Simulation summary

thermal ALD of HfSi on Si-terminated HfSi(210) (axes b < c < a) from HfCpCl3, then SiH3Cl, doses: 10 Pa for 2 s then 100 Pa for 10 s, with 5 s purges / a mean-field microkinetic model on RPBE//rev-vdW-DF2 (worse than guessing on published processes) (remark: this model missed its lab check; the model has no sink for the precursor's carbon, so any that stays limits growth; no growth of HfSi; that may be false, as this functional puts deposition too far uphill) / net Hf GPC at 400 °C: 0.00 atoms/nm² / net Si GPC at 400 °C: 0.00 atoms/nm²
the reaction PtF4* → PtF3* + F* on Si-terminated PtSi(011) (axes b < a < c) precovered with 12.7 Pt per nm², 1.58 nm² cell / rev-vdW-DF2 (remark: this method missed its lab check on clean surfaces' barriers; the layer has a lower arrangement that the search missed; the surface itself rearranges; counts from the reactant's rearranged layer; the top may be too high, as its layer is in a higher form than the reactant's; the layer is metastable) / transition-state destabilization relative to the clean surface, both energies referenced to the gas (positive = less stable): 1.84 eV
tetragonal (P42/nmc) HfO2 with Ba on 6.25% of the cation sites and Nb on 12.5% of the cation sites, stress-free, one quasi-random Hf26Nb4Ba2O64 cell / r2SCAN+rVV10 (remark: the tetragonal cell is distorted, and is tetragonal only on average) / mean Nb charge state from Bader partitioning, positive for electron loss: 2.85 e / mean Hf charge state from Bader partitioning, positive for electron loss: 2.73 e / mean Ba charge state from Bader partitioning, positive for electron loss: 1.55 e / mean O charge state from Bader partitioning, positive for electron loss: -1.34 e
zinc on the hafnium site near the interface of a-HfO2 on a-InGaZn4O7, a-HfO2 side, 5.9 Å from interface 1, site with 6 O nearest neighbors / r2SCAN (remark: one site in one model; includes a wider rearrangement of the stack; involves a charge at which the stack's own anions bond to each other; not converged with the cell's size; the same calculation in HSE06 missed its lab check) / defect level (0/-2) above E_V of a-InGaZn4O7: 0.86 eV
HfZrO4 (space group Pc), Rh on Hf's site, net spin 0 μB at charge -3 and 1 μB at charge -4, in a metastable form at charge -3 / HSE06 + one-dimensional multiphonon theory (remark: it has rearranged away from the named sites; one charge is never the lowest (negative U); the repulsion is overstated; such values missed their lab check badly, and real capture can be far faster) / electron capture cross section by direct multiphonon emission at room temperature for the defect in charge state -3: 1.7e-21 cm² / electron capture cross section by direct multiphonon emission at 150 K for the defect in charge state -3: 2.3e-23 cm² / electron capture cross section by direct multiphonon emission at 450 K for the defect in charge state -3: 1.4e-20 cm² / direct multiphonon rate coefficient for electron capture at room temperature into the defect with initial charge q = -3: 1.5e-14 cm³/s / activation energy of the electron capture cross-section near 300 K, charge state -3: 0.14 eV
cerium-doped HfO2, monoclinic P21/c polymorph, 12.5% cation-site doping, in-plane lattice fixed to the polar phase's (001) plane at 0% biaxial strain, most stable orientation of this phase, one Hf28Ce4O64 special quasirandom structure / HSE06 on r2SCAN+rVV10 geometries (remark: not checked against measurements) / ΔE relative to the polar Pca2_1 film: -30.4 meV per formula unit
p(2×2) buckled-dimer model of the bare Si0.5Ge0.5(100) surface, one impact of a neutral 25 eV Ar atom, incident along the normal, aimed at a point 0.1 Å from the highest Si atom, on a line that passes 0.10 Å from Si 0.9 Å below the top and 1.97 Å from Ge 3.1 Å below the top, slab at 0 K / RPBE on r2SCAN geometries (remark: not checked against measurements; not converged with the k-mesh; one trajectory, not a mean) / residual energy change ΔE (relaxed slab and departed species at rest minus unperturbed slab and free projectile): 5.09 eV
regular Si-O bond in the interfacial region of orthorhombic Hf0.5Zr0.5O2(100) on amorphous SiO2, 0.6 Å into the amorphous SiO2 from interface 1, total charge 0, reaction: Si-O + HCl → Si-Cl + H-O / r2SCAN+rVV10 + transition-state theory with a kT/h prefactor (remark: one path at one site in one model; not checked against measurements) / common logarithm of the forward rate coefficient in s⁻¹, with zero-point correction, at 125 °C: -25.7 / common logarithm of the forward rate coefficient in s⁻¹, with zero-point correction, at 400 °C: -9.7 / log10 of the reverse-reaction rate per second with zero-point vibrational energy correction, 125 °C: -12.4 / log10 of the reverse-reaction rate per second with zero-point vibrational energy correction, 400 °C: -1.8
otherwise adsorbate-free Ge0.875Sn0.125(001) 2×1 surface, epitaxially strained to Ge (−1.9%), reaction Cl* + H* → HCl(g) (recombinative desorption) at neighbouring atoms of two dimers in one row (Ge-Cl and Ge-H), 2.56 nm² surface cell / r2SCAN+rVV10 (remark: one random arrangement of the alloy; the saddle may be that of another motion) / R(Cl-H) in the transition-state geometry, new bond: 1.29 Å / R(Ge-H) in the transition-state geometry, bond broken: 3.63 Å / R(Ge-Cl) in the transition-state geometry, bond broken: 2.88 Å / lower bound on the magnitude of the imaginary frequency at the transition state: 176 cm⁻¹
4H-silicon carbide, As_Si-S_C associate, charge-state-specific ground-state geometry / HSE06 (remark: the pair may not be bound; not checked against measurements) / ε(+1/+2) − E_v: 1.42 eV / pressure coefficient of the (+2/+1) transition level relative to the valence band maximum: 8 meV/GPa / ∂(E_CBM − ε(+2/+1))/∂P: -5 meV/GPa
OH-terminated α-cristobalite SiO2(101) with 4.9 single Si-OH groups per nm², loss peak (mostly the O-H stretch of weakly hydrogen-bonded OH bonded to Si; the higher in wavenumber of 2 such) in the infrared difference spectrum (after less before, reacting groups only, field normal to the surface, 20 cm-1 line width) of the step O-H* + BCl3 → O-BCl2* + HCl, cell area 1.6 nm² / r2SCAN+rVV10 (remark: such values missed their lab check in r2SCAN+rVV10; the product may have lower forms) / harmonic frequency ω: 3773 cm⁻¹
w-aluminum nitride, Mg_Al-H_i associate, charge +1, spin 1/2, about Cs symmetry, nucleus: Al with 4 N at 1.89 Å, 2.9 Å from the atom with the most spin / PBEsol on HSE06 geometries (remark: rough, as it's sensitive to the k-mesh; the isotropic part lacks core polarization) / ²⁷Al isotropic hyperfine coupling constant: 2.32 MHz / ²⁷Al anisotropic hyperfine constant b (A∥ = a + 2b): 0.28 MHz
CH4 adsorbed at the bare (10-10) face of β-Si3N4, adsorbed as the whole molecule, 0.76 per square nanometre / r2SCAN+rVV10 (remark: not checked against measurements) / binding energy to the surface (negative if bound): -0.26 eV
reaction Ir(C2H4)2(Cp)* → Ir(C2H4)(Cp)* + C2H4* on Si-terminated IrSi(011) (axes b < a < c) / RPBE//rev-vdW-DF2 (remark: this method puts whole depositions too far uphill) / reaction energy with each species adsorbed separately: -1.20 eV
amorphous Ga2O3, Ga atom (bonded to 4 O at 1.83 to 1.90 Å), defect-free, quenched sample 8 / LAK on r2SCAN geometries (remark: such values missed their lab check; a learned potential made the glass) / C_Q(⁷¹Ga): 12.3 MHz
gas-phase protolysis Cu(P(CH3)3)Cp + HCOOH → Cu(P(CH3)3)(HCOO) + CpH / PBE0-D3(BJ)//ωB97X-D3(BJ) (remark: the same calculation in ωB97M-V missed its lab check on transition metals' reaction enthalpies) / ΔH of reaction at 298 K: 7.8 kJ/mol
amorphous indium gallium oxide with an atomic In:Ga ratio of 2:1, random O atom, no defects / LAK with a full core hole on r2SCAN geometries (remark: such values missed their lab check; a learned potential made the glass) / site-averaged O K-edge XANES onset energy (64 sites, 0.25 Mb cross-section criterion, 1 eV broadening, energy scale aligned with the measured ZnO peak): 531.90 eV / lowest O K-edge XAS onset energy among 64 sites (at a cross section of 0.25 Mb, broadened by 1 eV, aligned to the experimental ZnO peak): 530.40 eV / highest O K-edge XAS onset energy among 64 sites (at a cross section of 0.25 Mb, broadened by 1 eV, aligned to the experimental ZnO peak): 532.91 eV / standard deviation (1σ) of the O K-edge absorption onset over 64 sites: 0.50 eV / average O K-edge NEXAFS onset energy (10 sites each bonded to 2 In and 1 Ga, 0.25 Mb cross-section criterion, 1 eV broadening, aligned using the experimental ZnO peak): 531.76 eV / average O K-edge NEXAFS onset energy (10 sites each bonded to 2 In and 2 Ga, 0.25 Mb cross-section criterion, 1 eV broadening, aligned using the experimental ZnO peak): 532.43 eV
wurtzite GaN (space group P63mc), interstitial F next to interstitial H, net spin 0 μB at charge +2 and 1 μB at charge +1 / HSE06 (remark: the same atoms are lower as another defect; it has rearranged away from the named sites; one vibration describes it poorly; from an extrapolated curve; such values missed their lab check) / S (q = +2, from the q = +1 geometry): 55 / S (q = +1, from the q = +2 geometry): 130
AlSb (F-43m) with Sn on 6.25% of the Al sites (1.1×10²¹ cm⁻³), periodic array of neutral dopants, at the undoped r2SCAN+rVV10 lattice, no spin-orbit coupling / LAK on r2SCAN geometries (remark: not checked against measurements; its carriers are neither clearly free nor bound; the conduction band edge is ill-defined) / minority-spin energy shift of the lowest split CBM component (doped minus undoped): -0.181 eV / minority-spin spectral weight of the lowest CBM sublevel: 56 % / doping-induced shift of the second-lowest level of the split conduction band edge (minority spin): 0.098 eV / 2nd-lowest E_c sublevel spectral weight (minority spin): 42 %
charge-compensated Gd-doped tetragonal HfO2 (P42/nmc) with Gd on 12.5% of cation sites and vacancies on 3.12% of O sites, in-plane lattice fixed to the polar phase's (111) plane at 0% biaxial strain, most stable orientation of this phase, one Hf28Gd4O62 special quasirandom structure / r2SCAN (remark: not checked against measurements; the tetragonal cell is distorted, and is tetragonal only on average) / ε_∞ (mean): 4.64
bare MgO(100), ordered monolayer of the phosphonic acid C4H11O3P (R-PO(OH)2 → RPO3H* + H*, R = butyl, H* on a surface anion), 4.55 molecules per nm², 2 per cell / r2SCAN+rVV10 on rev-vdW-DF2 geometries (remark: this kind of calculation missed its lab check; such changes were mostly too negative; protons moved, so the layer isn't quite the equation's product; the molecules pull a cation off the surface, and may etch it) / work function change upon coating (vacuum level shift, no band bending): -0.59 eV
Hf0.5Zr0.5O2 in the monoclinic P21/c phase, anion-doped with S on 1.56% of anion sites, relaxed lattice parameters and positions (zero stress), one Hf16Zr16O63S SQS, no configurational averaging / HSE06 on r2SCAN+rVV10 geometries (remark: not checked against measurements) / top of the occupied states relative to that of the polar Pca2_1 phase, anion-aligned: -0.02 eV / conduction band edge relative to that of the polar Pca21 phase, with levels aligned at the anions: -0.20 eV
Si-terminated tetragonal WSi2(112) with one W atom 1.2 Å below the surface replaced by Nb / rev-vdW-DF2 (remark: this method missed its lab check on pure metals) / E_sub (Nb replacing W, solid Nb and W as references): -0.55 eV / solute segregation energy (zero at the corresponding site 5.1 Å deep, negative where this site is more stable): -0.21 eV
amorphous In-Ga-Zn oxide (In:Ga:Zn = 2:1:3), O atom (of a hydroxyl; neighbours Zn at 2.06 Å (which has 4 O), Zn at 2.07 Å (4 O), In at 2.27 Å (5 O); H at 0.967 Å; 0.97 Å from the defect) at an O vacancy holding two H (charge +2; as one H on metal and a hydroxyl; the missing O was bonded to 3 In and 1 Zn; nearest metals In at 2.1 Å, In at 2.1 Å, Zn at 2.5 Å, In at 2.6 Å and Zn at 3.2 Å) / LAK ΔSCF on r2SCAN geometries (remark: a learned potential made the glass; without the cell's charged background, about 0.2 eV higher per unit of positive charge) / O 1s core-level shift (CLS) from the mean O binding energy in the pristine film: 2.05 eV